Calculated properties

Within transition-state theory on rev-vdW-DF2//r²SCAN+rVV10, MoO2Cl2 adsorbed on a full inhibitor layer of butanethiol (bound by BuSH + OH* → C4H9S* + H2O; 3.8 per nm²), less one molecule per cell, on hydroxylated m-HfO2(-111) (2.3 terminal OH/nm², 2.3 bridging OH/nm²) (simulation cell cross-section 1.31 nm²) (remark: not checked against measurements; with estimated vibrations) is found to have a Arrhenius activation energy of molecular desorption (400 °C) of 1.49 eV, a log10 of the rate constant of molecular desorption in s⁻¹ (250 °C) of 2.6, a log10 of the rate constant of molecular desorption in s⁻¹ (400 °C) of 5.9 and a log10 of the rate constant of molecular desorption in s⁻¹ (550 °C) of 7.9.